formula, functional, mean atomic volume [Å3/atom]
Pt2Mo-type Ni₂Mo, PBEsol, 11.9